DFT results

crystal  case  theory  remark  result
amorphous Hf0.5Zr0.5O2 on amorphous SiO2  Zr atom (bonded to 6 O at 1.96 to 2.52 Å; 1.8 Å from the defect's centre; 2.3 Å into the amorphous Hf0.5Zr0.5O2 from the interface) at an O vacancy (charge +2; 2.7 Å into the amorphous Hf0.5Zr0.5O2 from the interface) in a stack  HSE06 ΔSCF  atoms' shifts narrowly missed their lab check; one small model of the interface; includes a wider rearrangement of the stack; atoms move off their sites  ΔE_B(Zr 3d) referenced to the average line position inside the a-Hf0.5Zr0.5O2 layer without the defect 0.49 eV
amorphous In-Ga-Zn oxide (In:Ga:Zn = 1:1:4)  O atom (bonded to 1 In and 2 Ga; 2.96 Å from the defect) at an O vacancy holding one H (charge -1; as H on metal; the missing O was bonded to 1 Ga and 2 Zn; nearest metals Zn at 1.4 Å, Ga at 1.8 Å, Zn at 2.0 Å, Zn at 3.4 Å and In at 3.6 Å)  r2SCAN meta-GGA  such values missed their lab check; a learned potential made the glass; it may ionize in a larger cell; metals trap two of the electrons, and in HSE06 such forms are almost never as stable as charge +1  NQCC C_Q for ¹⁷O 5.18 MHz; η (EFG) 0.70